Computed values

## BaZn2O3 (barium zinc oxide) [Cmc21]
DFT-HSE06 results
electron complexity factor (HSE06): 1
HSE06 conduction-band effective mass in the light-mass direction: 0.33 m_e
largest principal electron effective mass (HSE06): 0.34 m_e
HSE06 minimum direct CB1–CB2 splitting near the CBM: 1.42 eV
assured electron complexity factor (HSE06): 1
assured conduction-band density of states effective mass at the HSE06 level: 0.33 m_e

## Ruddlesden-Popper SrLa2Al2O7
DFT-HSE06 results
electron complexity factor (HSE06): 1
HSE06 conduction-band effective mass in the light-mass direction: 0.60 m_e
largest principal electron effective mass (HSE06): 1.50 m_e
HSE06 minimum direct CB1–CB2 splitting near the CBM: 1.68 eV
assured electron complexity factor (HSE06): 1
assured conduction-band density of states effective mass at the HSE06 level: 0.76 m_e

## Ba6Al2O8(O2) [I4/m]
DFT-HSE06 results
electron complexity factor (HSE06): 2.2
HSE06 conduction-band effective mass in the light-mass direction: 0.68 m_e
largest principal electron effective mass (HSE06): 2.00 m_e
HSE06 minimum direct CB1–CB2 splitting near the CBM: 1.86 eV
assured electron complexity factor (HSE06): 2.2
assured conduction-band density of states effective mass at the HSE06 level: 2.03 m_e

## ZnGa2GeN4 [I-42m]
DFT-HSE06 results
electron complexity factor (HSE06): 1
HSE06 conduction-band effective mass in the light-mass direction: 0.21 m_e
largest principal electron effective mass (HSE06): 0.21 m_e
HSE06 minimum direct CB1–CB2 splitting near the CBM: 1.38 eV
assured electron complexity factor (HSE06): 1
assured conduction-band density of states effective mass at the HSE06 level: 0.20 m_e

## Ag2CdO4 (silver cadmium oxide) [I41/amd]
DFT-HSE06 results
electron complexity factor (HSE06): 6.5
HSE06 conduction-band effective mass in the light-mass direction: 0.82 m_e
largest principal electron effective mass (HSE06): 10.76 m_e
HSE06 minimum direct CB1–CB2 splitting near the CBM: 0.00 eV
assured electron complexity factor (HSE06): 6.5
assured conduction-band density of states effective mass at the HSE06 level: 4.12 m_e

## ZnIn2SnO6 (zinc indium tin oxide) [R3]
DFT-HSE06 results
electron complexity factor (HSE06): 1
HSE06 conduction-band effective mass in the light-mass direction: 0.22 m_e
largest principal electron effective mass (HSE06): 0.23 m_e
assured electron complexity factor (HSE06): 1
assured conduction-band density of states effective mass at the HSE06 level: 0.22 m_e
smallest HSE06 direct gap between the first and second conduction bands near the band edge (up to 5 eV): 4.21 eV

## CaMgGe2O6 [C2/c]
DFT-HSE06 results
electron complexity factor (HSE06): 1
HSE06 conduction-band effective mass in the light-mass direction: 0.39 m_e
largest principal electron effective mass (HSE06): 0.43 m_e
HSE06 minimum direct CB1–CB2 splitting near the CBM: 2.06 eV
assured electron complexity factor (HSE06): 1
assured conduction-band density of states effective mass at the HSE06 level: 0.40 m_e

## Ti3SnO8 (titanium tin oxide) [P2]
DFT-HSE06 results
electron complexity factor (HSE06): 1.2
HSE06 conduction-band effective mass in the light-mass direction: 0.84 m_e
largest principal electron effective mass (HSE06): 3.17 m_e
HSE06 minimum direct CB1–CB2 splitting near the CBM: 0.40 eV
assured electron complexity factor (HSE06): 1.2
assured conduction-band density of states effective mass at the HSE06 level: 1.61 m_e